Simulation summary

When Ba4Sr2Ca5 (Pbam) is calculated with DFT-r2SCAN, the Bader volume averaged over Ba sites is 48.1 Å^3, the Bader volume averaged over Sr sites is 45.4 Å^3 and the Bader volume averaged over Ca sites is 61.7 Å^3.